{"formula": "HfF4 (100) surface", "case": "reaction HfCl3* + F* → Hf vacancy + HfFCl3(g) at a top Hf atom (originally bonded to 6 F), 1.52 nm^2 surface supercell", "xc": "rev-vdW-DF2//r²SCAN+rVV10", "remark": "not checked against measurements; a state may be metastable", "desorption energy of the etch product [eV]": 2.08}
{"formula": "isolated neutral Cu–Pt atom pair", "case": "lowest state found, referenced to the free atoms", "xc": "scalar-relativistic ωB97M-V", "remark": "not checked against measurements", "interaction energy (0.35 Å apart) [eV]": 7919.8, "interaction energy (0.4 Å apart) [eV]": 5374.3, "interaction energy (0.45 Å apart) [eV]": 3778.0, "interaction energy (0.5 Å apart) [eV]": 2718.4, "interaction energy (0.6 Å apart) [eV]": 1433.6, "interaction energy (0.7 Å apart) [eV]": 779.6}
{"formula": "gas-phase dissociative ionization e⁻ + ZnCl2(PMe3) → ZnCl(PMe3) + Cl⁺ + 2 e⁻", "xc": "PBE0-D3(BJ)//ωB97X-D3(BJ)", "remark": "not checked against measurements", "thermochemical threshold energy at 0 K [eV]": 17.60}
{"formula": "uncovered (110) face of tungsten", "case": "C atom (in C2H5Zn; bonded to 2 H, C and Zn) of reacted ZnEt2 (split into C2H5Zn (on W) and C2H5 (on W)), coverage = 0.88/nm2", "xc": "RPBE ΔSCF on r²SCAN+rVV10 geometries", "remark": "not checked against measurements; other products may be lower", "core-level C 1s binding-energy shift (relative to C bonded to 2 H, C and Zn in gaseous ZnEt2, after adding the adsorbate-free surface's work function) [eV]": -1.51}
{"formula": "Ru(0001), with a quarter layer of O in hcp hollows (2×2)", "case": "surface Ru atom (bonded to 9 Ru, and to Xe of the adsorbate; 1.2 Å below the adsorbate-free surface's top heavy atom) beside reacted XeF2 (split into Xe (on Ru) and 2 × F (on Ru)), coverage 0.99 per nm²", "xc": "r²SCAN+rVV10", "remark": "other products may be lower", "shortest bond length Ru-Ru [Å]": 2.57, "longest bond length Ru-Ru [Å]": 2.71, "bond length Ru-Xe (to the adsorbate) [Å]": 2.96}
{"formula": "indium zinc oxide (amorphous, 1 In per 3 Zn)", "case": "Zn atom (bonded to 4 O; 2.47 Å from the defect) at interstitial H (charge -1; as a hydroxyl; nearest metals In at 2.4 Å, Zn at 2.5 Å, Zn at 2.6 Å, Zn at 2.8 Å and Zn at 2.9 Å)", "xc": "r2SCAN", "remark": "not checked against measurements; a learned potential made the glass; it may ionize in a larger cell; metals trap two of the electrons, and in HSE06 such forms are almost never as stable as charge +1; includes a lasting rearrangement of the glass; without the cell's charged background, about 0.2 eV higher per unit of positive charge; with the core hole its sign may differ", "initial-state Zn 1s binding-energy shift (relative to its element's mean in the defect-free film) [eV]": 0.24, "initial-state Zn 1s binding-energy shift (relative to the same atom without the defect) [eV]": -0.01}
{"formula": "gas-phase dissociative ionization e⁻ + Ga(allyl)3 → Ga(allyl)2 + allyl⁺ + 2 e⁻", "xc": "B2GP-PLYP-D3(BJ)//ωB97X-D3(BJ)", "remark": "not checked against measurements", "thermochemical threshold energy at 0 K [eV]": 10.45}
{"formula": "GaN", "case": "Co at an interstitial site, charge +1, spin 1, about C3v symmetry, nucleus: Co with 6 N at 2.13 to 2.41 Å and 6 Ga at 2.26 to 2.56 Å, part of the defect and with the most spin", "xc": "HSE06", "remark": "transition-metal guests' couplings missed their lab check; the orbital term is left out, and may be large", "isotropic ⁵⁹Co hyperfine coupling a [MHz]": -151, "axial ⁵⁹Co hyperfine coupling b (A∥ = a + 2b) [MHz]": -14.7}
{"formula": "surface reaction Al(CH3CH(CH2)CH3)3Br(ads) → Al(CH3CH(CH2)CH3)2Br(ads) + CH3CH(CH2)CH3(ads) on aluminum-terminated Al3Ti(110)", "xc": "r²SCAN+rVV10//rev-vdW-DF2", "remark": "the same calculation in rev-vdW-DF2 missed its lab check; only an estimate, as no saddle converged", "activation barrier from the adsorbed reactant [eV]": 0.50}
{"formula": "reaction SiHCH2CHCH2* → CH2CHCH2* + SiH* on Si-terminated IrSi(011) (axes b < a < c)", "xc": "harmonic transition-state theory on optB88-vdW//rev-vdW-DF2", "remark": "the same calculation in rev-vdW-DF2 missed its lab check on barriers", "log10 of the forward rate constant in s⁻¹ (200 °C)": 8.6, "log10 of the forward rate constant in s⁻¹ (300 °C)": 9.6, "log10 of the forward rate constant in s⁻¹ (400 °C)": 10.3, "log10 of the backward rate constant in s⁻¹ (300 °C, per site at unit coverages)": 9.7}
{"formula": "AlN (wurtzite), Er content 41.7% of cation sites", "case": "zero stress, single Al28Er20N48 SQS, homogeneous polarization switching via the nonpolar h-BN-like phase", "xc": "r²SCAN+rVV10", "remark": "not checked against measurements", "switching barrier [meV per formula unit]": 155.6, "energy of the reversed state relative to the start, with the dopants left in place [meV per formula unit]": -7.9, "spontaneous polarization (half the charge switched along c) [μC/cm²]": 101.0}
{"formula": "isolated neutral F–Al atom pair", "case": "lowest-energy state found, ratio of the interatomic potential to the unscreened nuclear repulsion", "xc": "scalar-relativistic r²SCAN", "remark": "not checked against measurements", "screening function (1.4 Å apart)": -0.00450}
{"formula": "SiHOCH3 on Si-terminated NbSi2(10-12)", "xc": "rev-vdW-DF2", "remark": "the surface itself rearranges", "net Bader charge on the adsorbate [e]": -0.25, "work function change on adsorption (one adsorbate per 1.53 nm²) [eV]": -0.27, "highest harmonic wavenumber of the adsorbate [cm-1]": 3025}
{"formula": "AlN (10-10) surface, NH2:Al = 1:1 and H:N = 1:1 in the top layer, NH2 on Al and H on N", "case": "reaction N-AlCl2* + N2H4 → N-AlCl(NHNH2)* + HCl (co-reactant's ligand exchange; following N-H* + AlCl3 → N-AlCl2* + HCl; the grafted Al is bonded to one N and two NH2 of the surface), periodic surface cell, 0.93 nm²", "xc": "ωB97M-V//r²SCAN+rVV10", "remark": "not checked against measurements", "adsorption energy before reaction (negative if bound) [eV]": -0.65, "reaction energy (from the separated reactants to the separated products) [eV]": 1.27, "reaction energy (from the separated reactants to the separated products, at the best site found) [eV]": 0.94, "reaction energy (from the separated reactants to the adsorbed products, before desorption) [eV]": 0.18, "desorption energy of the gaseous product [eV]": 1.09}
{"formula": "an isolated pair of neutral Ba and La atoms", "case": "lowest electronic state found, relative to the separate atoms", "xc": "scalar-relativistic CCSD(T)", "remark": "not checked against measurements; less sure, as one determinant describes the pair poorly", "interaction energy (0.8 Å apart) [eV]": 811.2}
{"formula": "the aqueous conversion of [BiF(OH)(H2O)3]⁺ (distorted square pyramidal, singlet) to [BiF(OH)(H2O)4]⁺ (pentagonal pyramidal, singlet)", "case": "balanced by liquid water", "xc": "ωB97M-V/SMD//B3LYP-D4 with no outer waters", "remark": "not checked against measurements", "standard Gibbs energy change at 25 °C [kJ/mol]": 4.6}
{"formula": "a-Al2O3 slab with 7.2 surface OH per nm²", "case": "reaction MoO2Br2 → MoO2Br* + Br*, 1.11 nm² periodic slab, gas held at 10 Pa", "xc": "transition-state theory on r²SCAN+rVV10", "remark": "this method missed its lab check on sticking probabilities; includes a surface proton's move; one patch of a glass that a learned potential made; other bonds change too; the slab has a lower form; with estimated vibrations", "log10 of the prefactor of the reaction from the adsorbed state in s⁻¹ (250 °C)": 13.3, "log10 of the rate constant of the reaction from the adsorbed state in s⁻¹ (250 °C)": 1.9}
{"formula": "interstitial O2 in amorphous InGaZnO_x (In:Ga:Zn = 2:3:1)", "case": "void-adjacent site where it sits as triplet O2 in charge state 0, neither O bonded to a metal", "xc": "r2SCAN", "remark": "a learned potential made the glass; not checked against measurements, and a related check on crystals missed; one site in one model", "transition level below conduction band (0/-2) [eV]": 0.43}
{"formula": "amorphous HfO2 with 6.7 OH per nm²", "case": "reaction HfCl4 → HfCl3* + Cl* at a full inhibitor layer of iodoethane (bound by EtI → C2H5* + I*; 1.7 per nm²), less one molecule per cell,, 1.19 nm² cell", "xc": "rev-vdW-DF2//r²SCAN+rVV10", "remark": "not checked against measurements; one patch of a glass that a learned potential made", "transition-state energy (relative to the separated reactants) [eV]": -0.94, "activation barrier (from the adsorbed state) [eV]": 1.12, "shift of the transition-state energy by the inhibitor (inhibited less uninhibited surface, each at its best site) [eV]": 0.82, "reaction energy (from the separated reactants to the adsorbed products) [eV]": -1.04}
{"formula": "Ge", "sg": "Fd-3m", "case": "Te on Ge's site at the coherent twin boundary on (111), charge 0, relative to its site in the bulk", "xc": "PBEsol on rescaled r²SCAN geometries (VASP)", "remark": "not checked against measurements; the reference site may not be converged; the charge may not stay on the guest; a lower structure may be missing", "site energy (1.2 Å from the fault's middle, in hexagonal stacking) [eV]": -0.112, "site energy (2.1 Å from the fault's middle, in cubic stacking) [eV]": -0.195}
{"formula": "(111)-oriented rock-salt MgO/BeO superlattice", "case": "4 cation planes alternating with 2, at zero stress, P1 space group, pseudo-cubic axes ordered a ≤ b ≤ c", "xc": "PBEsol on r²SCAN+rVV10 geometries", "remark": "this method missed its lab check; the rock-salt cell is partly reconstructed; functionals give different space groups", "optical permittivity along a": 3.17, "optical permittivity along b": 3.17, "optical permittivity along c": 3.17}
{"formula": "gas-phase dissociative ionization e⁻ + InH2Me → InHMe + H⁺ + 2 e⁻", "xc": "ωB97M-V//ωB97X-D3(BJ)", "remark": "not checked against measurements", "thermochemical threshold energy at 0 K [eV]": 16.51}
{"formula": "substitutional N at the O site in amorphous InGaZnO4", "case": "fourfold-coordinated O site, originally 1.85 Å from Ga, 2.05 Å from Zn, 2.16 and 2.55 Å from two In", "xc": "r2SCAN", "remark": "a learned potential made the glass; not checked against measurements, and a related check on crystals missed; a single hole may be bound too weakly; one site in one model", "transition level below conduction band (+1/0) [eV]": 0.80, "transition level below conduction band (0/-1) [eV]": 0.52, "transition level above valence band (+1/0) [eV]": 0.46, "transition level above valence band (0/-1) [eV]": 0.74}
{"formula": "amorphous TiO2 with 4.1 OH per nm²", "case": "reaction Ru(chd)(CO)3 → Ru(chd)(CO)2* + CO (Ru(chd)(CO)3 = tricarbonyl(1,3-cyclohexadiene)ruthenium), 1.46 nm² cell, gas at 10 Pa", "xc": "transition-state theory on rev-vdW-DF2//r²SCAN+rVV10", "remark": "this method missed its lab check on sticking probabilities; a lower path may exist; one patch of a glass that a learned potential made", "Arrhenius activation energy of the reaction from the adsorbed state (250 °C) [eV]": 1.71, "log10 of the rate constant of the reaction from the adsorbed state in s⁻¹ (250 °C)": -3.3, "log10 of the reverse rate constant in s⁻¹ (250 °C)": 8.6, "log10 of the reaction probability per collision (250 °C)": -14.6}
{"formula": "Si(111) capped by a monolayer of H, one on each topmost Si", "case": "etch step (*Si)3SiH + H2O(g) → (*Si)3Si(OH) + H2(g) (H2O replacing H), 1.15 nm^2 surface supercell", "xc": "transition-state theory on r²SCAN+rVV10", "remark": "this method missed its lab check on barriers", "log10 of the rate of crossing the barrier in s⁻¹ (from the gas at 1 Torr, per free site, 25 °C)": -19.7, "log10 of the rate of crossing the barrier in s⁻¹ (from the gas at 1 Torr, per free site, 250 °C)": -10.2, "log10 of the rate of crossing the barrier in s⁻¹ (from the gas at 1 Torr, per free site, 600 °C)": -4.9, "log10 of the rate constant of crossing the barrier in s⁻¹ (from the adsorbed state, 25 °C)": -13.1}
{"formula": "gas-phase dissociative ionization e⁻ + MoCl(OEt) → Mo(OEt) + Cl⁺ + 2 e⁻", "xc": "ωB97M-V//ωB97X-D3(BJ)", "remark": "not checked against measurements", "thermochemical threshold energy at 0 K [eV]": 17.35}
{"formula": "NbN", "sg": "P-6m2", "case": "Cu migration by the interstitial mechanism", "xc": "r2SCAN", "Bader charge of Cu (in the lowest state) [e]": -0.10, "magnetic moment of Cu (in the lowest state) [μB]": 0.0, "relaxation volume (in the lowest state) [Å³]": 14.2, "shortest Cu-N distance (in the lowest state) [Å]": 1.86, "shortest Cu-Nb distance (in the lowest state) [Å]": 2.36}
{"formula": "a shorted capacitor of polar (Pca21) Hf0.5Zr0.5O2 (001) between W(110) electrodes", "case": "8 cation planes thick, ordered alloy, bcc W strained to fit the film, single domain, polarization counted from cubic fluorite, with Si in place of all the outermost cations at its top interface, polarized toward the top interface", "xc": "RPBE on r²SCAN+rVV10 geometries", "remark": "not checked against measurements", "shift of the top interface's electron barrier from the stoichiometric interface's [eV]": -0.61}
{"formula": "the transition state for diffusion of O into the Nb(110) surface", "case": "1.6 O atoms/nm², between its most stable site on the surface and that up to 2.15 Å deep", "xc": "rev-vdW-DF2", "height of O above the clean surface's top atoms [Å]": -0.41, "distance from O to the nearest Nb [Å]": 2.01, "Bader charge of O [e]": -1.28}
{"formula": "Al0.75Sc0.25N (wurtzite), La content 8.33% of cation sites", "case": "ε = +2% (biaxial), (0001) film, Al32Sc12La4N48 SQS supercell, collective wurtzite-to-wurtzite inversion via the layered-hexagonal geometry", "xc": "PBEsol", "remark": "the same calculation in r2SCAN+rVV10 missed its lab check; real films switch at far lower fields", "intrinsic coercive field from the path's steepest slope (forward) [MV/cm]": 18.0, "intrinsic coercive field from the path's steepest slope (backward) [MV/cm]": 16.8}
{"formula": "CoCp2 adsorbed on bare NiAl(110)", "case": "molecular adsorption, coverage 1.08 nm⁻²", "xc": "rev-vdW-DF2", "remark": "the same calculation in r2SCAN+rVV10 missed its lab check", "adsorption energy (negative if bound) [eV]": -1.04}
{"formula": "reaction of [Cd(H2O)7]²⁺ with HPO4²⁻ in water to give [Cd(HPO4)(H2O)5] and 2 H2O", "case": "ligand, in any protonation state: phosphate", "xc": "ωB97M-V/SMD//B3LYP-D4 with 12 explicit outer waters", "remark": "this method missed its lab check; the method's mean absolute error on like measurements is 1.8 log units", "log10 of the binding constant at 25 °C": 3.9, "standard Gibbs energy of reaction at 25 °C [kJ/mol]": -22.4}